1. Ru [Fm3̄m], in tension along [100], other stresses relaxed: r²SCAN (remark: past the first instability in r2SCAN) shortest Ru–Ru bond length at peak stress among bonds present in the unstrained crystal 2.54 Å, length of the longest original Ru–Ru bond at the stress maximum 2.93 Å